{"formula": "gaseous SnOCl2⁺", "case": "doublet, cation of: dichlorooxotin", "xc": "ωB97X-D3(BJ)", "zero-point vibrational energy [eV]": 0.121}
{"formula": "gaseous InCl(OtBu)⁺", "case": "singlet, cation of: (tert-butoxo)chloroindium", "xc": "ωB97X-D3(BJ)", "remark": "the ion is at best metastable", "zero-point vibrational energy [eV]": 3.454}
{"formula": "gaseous AsH(NMe2)⁻", "case": "singlet, anion of: (dimethylamido)hydridoarsenic", "xc": "ωB97X-D3(BJ)", "zero-point vibrational energy [eV]": 2.400}
{"formula": "gaseous BHEt", "case": "name: ethylhydridoboron", "xc": "ωB97X-D3(BJ)", "zero-point vibrational energy [eV]": 2.008}
{"formula": "gaseous TaF4(NHtBu)⁻", "case": "doublet, anion of: (tert-butylamido)tetrafluorotantalum", "xc": "ωB97X-D3(BJ)", "zero-point vibrational energy [eV]": 3.962}
{"formula": "gaseous IrCp(CO)(CNMe)⁻", "case": "doublet, anion of: carbonyl(cyclopentadienyl)(methyl isocyanide)iridium", "xc": "ωB97X-D3(BJ)", "remark": "the ion is at best metastable", "zero-point vibrational energy [eV]": 3.766}
{"formula": "gaseous Te(SiMe3)2", "case": "name: bis(trimethylsilyl)tellurium", "xc": "ωB97X-D3(BJ)", "zero-point vibrational energy [eV]": 6.142}
{"formula": "gaseous IrF(NH2)", "case": "name: amidofluoroiridium", "xc": "ωB97X-D3(BJ)", "remark": "a ground state's spin is unsure", "zero-point vibrational energy [eV]": 0.742, "harmonic wavenumber of the lowest-frequency vibration [cm-1]": 123, "maximum harmonic wavenumber ν̃_max [cm-1]": 3608}
{"formula": "gaseous Ir(MeCp)(CO)⁻", "case": "doublet, anion of: carbonyl(methylcyclopentadienyl)iridium", "xc": "ωB97X-D3(BJ)", "zero-point vibrational energy [eV]": 3.226}
{"formula": "gaseous BFCl⁺", "case": "singlet, cation of: chlorofluoroboron", "xc": "ωB97X-D3(BJ)", "zero-point vibrational energy [eV]": 0.209}
{"formula": "gaseous InMe2(NSi2H6)⁻", "case": "doublet, anion of: (disilylamido)dimethylindium", "xc": "ωB97X-D3(BJ)", "zero-point vibrational energy [eV]": 3.430}
{"formula": "gaseous CHClI", "case": "name: chloroiodomethyl radical", "xc": "ωB97X-D3(BJ)", "zero-point vibrational energy [eV]": 0.401}